First-principles data

Compound, System, Theory, Remark, ν̃_harm [cm-1]
"hydroxylated α-cristobalite SiO2(101) (single silanols, 4.9 OH/nm²)", "band of the O-H stretch of OH bonded to Si (one mode per cell) at the reacting site after the step O-HfI3* + NH3 → O-HfI2(NH2)* + HI (earlier: HfI4 binds at O-H and loses I as HI), simulation cell of 1.6 nm²", rev-vdW-DF2, such values missed their lab check in r2SCAN+rVV10; the product may have lower forms, 3691